formula; space group; system; method; remark; result
CsRb2Ag3As2; R-3m, no. 166; -4.5% (0001) biaxial strain; DFT (r2SCAN); -; volume per atom 29.3 Å³/atom
Nb8Fe; Fmmm; -; DFT (PBEsol); -; calculated energy band gap 0.00 eV
Mn2Pd4SiGe; Amm2; no spin; MS-B86bl; -; electronic density of states near the Fermi level (within about 0.4 eV) 1.000 states/eV per atom
Ti3Co5Al2; P4/mmm, no. 123; +1.2% (001) biaxial strain; DFT (r2SCAN); doubtful; net magnetization 0.32 Bohr magnetons per atom